When the reaction Mo((CH3)3CN)2* → Mo(CH3C(CH2)(CH3)N)((CH3)3CN)* + H* on Mo(110) is calculated with r²SCAN+rVV10//rev-vdW-DF2 (remark: this method puts whole depositions too far uphill; a ligand is bound by another atom than usual), the reaction energy (each species adsorbed separately) is -0.75 eV.

When the reaction Si(CH3)2(N(C(CH3)(NCH3))(CH3))* → Si(CH3)(N(C(CH3)(NCH3))(CH3))* + CH3* on Ru(0001) is calculated with r²SCAN+rVV10//rev-vdW-DF2 (remark: not checked against measurements), the reaction energy (each species adsorbed separately) is -0.57 eV.

We ran HSE06-D3(BJ)//r²SCAN+rVV10 on the reaction CH3* + H* → CH4(g) (recombinative desorption) at two bonded surface atoms (Ga-CH3 and N-H) on otherwise clean GaN(101̄0) at ε_∥ = −3.0% (1.24 nm² cell) (remark: not checked against measurements) and found that its reaction energy (to the separated products) is 1.83 eV, its reaction energy (to the adsorbed products, before desorption) is 1.52 eV and its desorption energy of the gaseous product is 0.31 eV.

When the reaction [C2H3O2]* + MoCl5 → Cl* + [C2H3O2]MoCl4* at a full inhibitor layer of acetic acid (bound by AcOH → C2H3O2* + ½ H2; 6.8 per nm²), less one molecule per cell, on pristine Co(0001) (1.47 nm² cell) is calculated with rev-vdW-DF2//r²SCAN+rVV10 (remark: not checked against measurements), the reaction energy (from the separated reactants to the adsorbed products) is -2.05 eV.

We ran rev-vdW-DF2 on the reaction Ti(NH3)CpCl3* → Ti(NH2)CpCl3* + H* on N/Ti-terminated TiN(100) (remark: this method puts whole depositions too far uphill) and found that its reaction energy (each species adsorbed separately) is -0.40 eV.

When CH₃I* → CH₃* + I* on Rh(111) is calculated with optB88-vdW//rev-vdW-DF2 (remark: not checked against measurements), the reaction energy (each species adsorbed separately) is -1.28 eV.

When dissociation of adsorbed Ta(CH₃)₃Cl₂ into Ta(CH₃)₃Cl* and Cl* on Al-terminated Al₃Ta(110) is calculated with r²SCAN+rVV10//rev-vdW-DF2 (remark: this method puts whole depositions too far uphill; an adsorbed state has a lower form, perhaps behind a barrier), the reaction energy (each species adsorbed separately) is -1.84 eV.

We ran r²SCAN+rVV10 on the reaction O-ZrCl3* + H → O-ZrCl2* + HCl (ligand's removal by a hydrogen atom; following O-H* + ZrCl4 → O-ZrCl3* + HCl; the grafted Zr is bonded to one O and one OH of the surface) on hydroxylated α-cristobalite SiO₂(101) (single silanols, 4.9 OH/nm²) (1.63 nm² cell) (remark: not checked against measurements) and found that its reaction energy (from the separated reactants to the separated products) is 0.45 eV, its reaction energy (from the separated reactants to the adsorbed products, before desorption) is -0.14 eV and its desorption energy of the gaseous product is 0.59 eV.

When AlHI* → AlH* + I* on Cu(111) is calculated with optB88-vdW//rev-vdW-DF2 (remark: this method puts whole depositions too far uphill; an adsorbate has partly split), the reaction energy (each species adsorbed separately) is -0.03 eV.

We ran HSE06-D3(BJ)//r²SCAN+rVV10 on the reaction OH* + BuPO3H2 → O2P(OH)Bu* + H2O (BuPO3H2 = butylphosphonic acid) on a-WO₃ surface (4.1 OH nm⁻²) representing the native oxide of tungsten (1.46 nm² cell) (remark: not checked against measurements; one patch of a glass that a learned potential made) and found that its reaction energy (from the separated reactants to the separated products) is -1.42 eV.

We ran HSE06-D3(BJ)//r²SCAN+rVV10 on the reaction O-[C5H13O2Si]* + MoO2Cl2 → O-MoOCl2(O[C5H13O2Si])* at a full inhibitor layer of trimethoxy(propyl)silane (bound by Si(nPr)(OMe)3 + H* → SiC5H13O2* + CH4O; 2.0 per nm²) on amorphous TiO2 with 4.1 OH per nm² (1.46 nm² cell) (remark: not checked against measurements; one patch of a glass that a learned potential made) and found that its reaction energy (from the separated reactants to the adsorbed products) is -0.69 eV.

When the surface reaction MoO(NH₂)(ads) → MoO(NH)(ads) + H(ads) on the Mo/N-terminated (001) plane of β-Mo₂N is calculated with optB88-vdW//rev-vdW-DF2 (remark: this method puts whole depositions too far uphill), the reaction energy (each species adsorbed separately) is 0.03 eV.

We ran RPBE//rev-vdW-DF2 on the dissociation of adsorbed CH₃C(N)NH into adsorbed CH₃C(N)N and H on the Al/Co-terminated CoAl(110) surface (remark: not checked against measurements) and found that its reaction energy (each species adsorbed separately) is -0.17 eV.

When H abstraction from adsorbed cyclo[C(CH₂CH₃)(SiH₂)CHCHCHCH] giving adsorbed cyclo[C(CH₂CH₃)(SiH)CHCHCHCH] and adsorbed H on Ru/Si-terminated CsCl-type RuSi(110) is calculated with r²SCAN+rVV10//rev-vdW-DF2 (remark: not checked against measurements), the reaction energy (each species adsorbed separately) is 0.20 eV.

We ran optB88-vdW//rev-vdW-DF2 on the reaction Ti(cyclo[CCHCHCHCHCH])* → Ti* + cyclo[CCHCHCHCHCH]* on Si-terminated C49-TiSi2(021) (axes a < c < b) (remark: this method puts whole depositions too far uphill) and found that its reaction energy (each species adsorbed separately) is 0.86 eV.

We ran optB88-vdW//rev-vdW-DF2 on the reaction Ir(Me-amd)(CO)2* → Ir(CO)2* + Me-amd* on Ir(111) (Me-amd: N,N'-dimethylacetamidinate) (remark: this method puts whole depositions too far uphill) and found that its reaction energy (each species adsorbed separately) is -0.16 eV.

We ran optB88-vdW//r²SCAN+rVV10 on the reaction Si-H* + Mo(PhEt)2 → Si-Mo(PhEt)(PhEt·H)* (Mo(PhEt)2 = bis(ethylbenzene)molybdenum) on Si(100)-(2×1), with one H on each dimer atom (1.18 nm² cell) (remark: not checked against measurements; a structure isn't fully relaxed) and found that its reaction energy (from the separated reactants to the adsorbed products) is -0.12 eV.

When the breakup of surface-bound CCN into adsorbed CN and a C adatom on the Si-terminated (011) face of PtSi (unit cell edges b < a < c) is calculated with r²SCAN+rVV10//rev-vdW-DF2 (remark: not checked against measurements), the reaction energy (each species adsorbed separately) is 1.04 eV.

We ran optB88-vdW//rev-vdW-DF2 on the decomposition of surface-bound SiI₂CH₃ to surface-bound CH₃ and SiI₂ on silicon-terminated tetragonal MoSi₂(112) (remark: not checked against measurements; a pose with a barely broken bond is lower) and found that its reaction energy (each species adsorbed separately) is -0.16 eV.